Computed values

Compound & System & Functional & d$_{TS}$(Rh-C), breaking bond [angstrom] & Transition-state imaginary-mode wavenumber with immobile slab atoms, sign dropped [cm-1] & Bader charge on the adsorbate in the transition state (net) [e] & ZPE correction to E$_{a}$,fwd [eV] \\
\hline
reaction Rh(Me-amd)(CO)2* → Rh(Me-amd)(CO)* + CO* on Rh(111) precovered with 10.2 O per nm² & 1.57 nm² cell, Me-amd: N,N'-dimethylacetamidinate & rev-vdW-DF2 & 2.66 & 184 & 0.71 & -0.03 \\